Calculated properties

| formula | space group | case | theory | result |
|---|---|---|---|---|
| orthorhombic Mo2Ru | No. 67 | same cell size and shape as Mo2Ag | r2SCAN meta-GGA | calculated bandgap energy 0.0 eV |
| monoclinic SnSi4Ge2C | No. 8 | under biaxial strain of -3% in the (001) plane | r2SCAN meta-GGA | maximum first-shell bond length around tin 2.620 Å; perpendicular strain ε_⊥ along the (001) normal 2.599 % |
| Mg2TiO4 | Pbam | - | DFT (PBEsol) | cell volume per atom 10 Å³ per atom |
| L12 NbRu3 | - | under biaxial strain of -0.8% in the (111) plane | DFT (PBEsol) | cell volume per atom 14 Å³ per atom |
| Cd5ZnS4Se2 | Pmm2 | - | r2SCAN meta-GGA | minimum optical phonon frequency ω_min at the Γ point (imaginary modes negative) 33.85 cm^-1; ε_∞ (isotropic average) 5.842; n_∞ (orientational average) 2.417 |
| monoclinic ordered CuGaSe0.5Te1.5 | No. 5 | -3.6% biaxial strain parallel to (001), zero out-of-plane strain | DD-r²SCANH | calculated bandgap energy 1.5 eV |
| tetragonal LaCo2GeP | No. 107 | - | PBEsol+SOC | magnetization M 0.3 μ_B/atom |
| orthorhombic ScNbO4 | No. 30 | same cell size and shape as AlNbO4 | HSE06+BSE | binding energy of the lowest Q = 0 exciton 0.455 eV; n(589 nm) with excitonic effects 2.407 |